We ran HSEsol on the (11-20) facet of Mg4Ag3Sn (R-3m) (7.1 Å thin film) and found that its DOS within ~0.2 eV of EF is 0.249 states/eV per atom.
We ran LDA on the (1 1 0) facet of TaPd2Cu (P4/mmm) (10.0 Å thin film) and found that its work function is 4.8 eV.
When Zn2Si2AsP3 (C2) is calculated with HSE06, the cell volume per atom is 20 A^3/atom.
We ran r²SCAN+SOC on La3Si2C2 (I4/mmm) and found that its DOS within ~0.2 eV of EF is 0.655 states/eV per atom.